Simulation summary

* Ni2GeSi (P21/c): LDA N(E) within ~0.4 eV of E<sub>F</sub> 0.328 states/eV per atom
* Ti<sub>3</sub>NbAl<sub>2</sub>C<sub>2</sub> (P-3m1), P-3m1 chemical order, 0% hetero-pairs: PBE N(E) within ~0.4 eV of E<sub>F</sub> 0.354 states/eV per atom
* MgAg<sub>2</sub> (P6<sub>3</sub>/mmc): PBEsol (remark: doubtful: the k-mesh, or the interpolation on it, may be too coarse) N(E) within ~0.4 eV of E<sub>F</sub> 0.375 states/eV per atom
* LiMn<sub>3</sub>Fe<sub>2</sub>O<sub>8</sub> (R3m), at a pressure of 6 GPa: PBEsol N(E) within ~0.4 eV of E<sub>F</sub> 0.505 states/eV per atom, spin polarization around the Fermi energy -95.34 %, maximum local spin moment 3.388 μ_B
* Ga<sub>3</sub>Al<sub>3</sub>N<sub>4</sub>Sb<sub>2</sub> (P3m1), at a pressure of 8 GPa: rev-vdW-DF2 N(E) within ~0.4 eV of E<sub>F</sub> 0.217 states/eV per atom
* ZnFeCr<sub>4</sub>S<sub>8</sub> (F-43m): r²SCAN (remark: not the ground state; doubtful) N(E) within ~0.4 eV of E<sub>F</sub> 0.210 states/eV per atom, spin polarization around the Fermi energy -90.13 %
* Ga<sub>5</sub>SbN<sub>4</sub>As<sub>2</sub> (P3m1): LDA N(E) within ~0.4 eV of E<sub>F</sub> 0.155 states/eV per atom
* Si<sub>2</sub>CGe (Pm), under biaxial strain of -2.25% in the (001) plane, other dimensions fixed: PBE N(E) within ~0.4 eV of E<sub>F</sub> 0.126 states/eV per atom, E<sub>strain</sub> 14.77 meV/atom, average in-plane stress (tensile positive) -7.118 GPa
* Ta<sub>2</sub>MoReS<sub>8</sub> (Cm): PBEsol (remark: doubtful) N(E) within ~0.4 eV of E<sub>F</sub> 0.240 states/eV per atom
* In<sub>8</sub>MoSSe<sub>6</sub> (P3m1): r²SCAN+rVV10 N(E) within ~0.4 eV of E<sub>F</sub> 0.227 states/eV per atom
* ordered Ta<sub>0.25</sub>Nb<sub>0.75</sub>O<sub>2</sub> (Cmmm), sheared by +1.8% between the [010] and [100] axes: PBEsol (remark: doubtful: this method may have relaxed the cell to another structure than the given one) N(E) within ~0.4 eV of E<sub>F</sub> 0.461 states/eV per atom
* TiTaW<sub>2</sub> (P-3m1), uniaxial strain ∥ [11-20]: -1%: LAK N(E) within ~0.4 eV of E<sub>F</sub> 0.966 states/eV per atom, E<sub>strain</sub> 0.752 meV/atom, uniaxial stress (+ tensile, − compressive) -1.457 GPa
* LuFe<sub>6</sub>Ge<sub>3</sub>Si<sub>3</sub> (P-6m2), ferromagnetic configuration: PBEsol N(E) within ~0.4 eV of E<sub>F</sub> 0.819 states/eV per atom, spin polarization around the Fermi energy -45.51 %, maximum local spin moment 1.174 μ_B
* CdMnSe2 (R-3m), +2.4% biaxial strain in the (0001) plane: LDA N(E) within ~0.4 eV of E<sub>F</sub> 0.161 states/eV per atom, maximum local spin moment 4.566 μ_B, E<sub>strain</sub> 7.641 meV/atom, average in-plane stress (tensile positive) 2.595 GPa
* ferrous chloride (FeCl<sub>2</sub>) (C2/m): rSCAN (remark: not the ground state; doubtful) N(E) within ~0.4 eV of E<sub>F</sub> 0.747 states/eV per atom
* ordered Zr<sub>0.125</sub>Ti<sub>0.875</sub>N (P2/m), under uniaxial strain of +3.6% in the [001] direction, other dimensions fixed: PBEsol N(E) within ~0.4 eV of E<sub>F</sub> 0.416 states/eV per atom, E<sub>strain</sub> 18.99 meV/atom, uniaxial stress (+ tensile, − compressive) 17.34 GPa
* HfSiCSn (P3m1): vdW-DF-C09 N(E) within ~0.4 eV of E<sub>F</sub> 0.518 states/eV per atom
* Sn<sub>6</sub>C<sub>5</sub>Ge (P3m1): LDA (remark: doubtful: the average over energy may be far from the value at the Fermi level itself, and can even change the other way) N(E) within ~0.4 eV of E<sub>F</sub> 0.186 states/eV per atom
* CoNi<sub>4</sub>Si<sub>10</sub> (C2/m), -1% (001) biaxial strain: PBEsol N(E) within ~0.4 eV of E<sub>F</sub> 0.219 states/eV per atom, E<sub>strain</sub> 1.796 meV/atom, average in-plane stress (tensile positive) -2.100 GPa
* NbRuN<sub>2</sub> (P-6): LDA N(E) within ~0.4 eV of E<sub>F</sub> 0.638 states/eV per atom
* HfTaSi<sub>8</sub>C<sub>10</sub> (Cm): LAK N(E) within ~0.4 eV of E<sub>F</sub> 0.125 states/eV per atom
* YGe2SbTe5 (P3m1), P3m1 order with 10% unlike pairs: rVV10 N(E) within ~0.4 eV of E<sub>F</sub> 0.511 states/eV per atom, configurational energy relative to the ordered P3m1 structure containing 20% unlike pairs 59.65 meV/atom
* RuCoNi<sub>2</sub>Si<sub>8</sub> (P2/m), under biaxial strain of +2.4% in the (001) plane, other dimensions fixed: PBE N(E) within ~0.4 eV of E<sub>F</sub> 0.317 states/eV per atom, average in-plane stress (tensile positive) 7.392 GPa
* ZnV<sub>2</sub>Se<sub>4</sub> (Fd-3m): LDA (remark: doubtful) N(E) within ~0.4 eV of E<sub>F</sub> 0.810 states/eV per atom, spin polarization around the Fermi energy 90.99 %